Simulation summary

* H_i defect in amorphous In-Si-Zn oxide, cation ratio In:Si:Zn = 3:1:2, charge +1, hydroxyl O bonded to In at 2.18, 2.23 and 2.34 Å, next O at 2.04 Å from H: DFT (r2SCAN) (remark: a learned potential made the glass; this method's wavenumbers just missed their lab check) calculated harmonic O-H stretch frequency 3584 1/cm, r(O–H) 0.973 Å, H Bader charge 0.58 e
* rutile (titania), substitutional Ni on the Ti site, charge +2, spin 1, about Cs symmetry, nucleus: Ni with 6 O at 1.85 to 1.87 Å, part of the defect, 1.86 Å from the atom with the most spin: PBEsol on HSE06 geometries (remark: transition-metal guests' couplings missed their lab check; a lower, rearranged state exists; the ground state is unsure; not a gapped ground state in this method; the orbital term is left out, and may be large) dipolar hyperfine parameter T for ⁶¹Ni (A∥ = A_iso + 2T) -4.87 MHz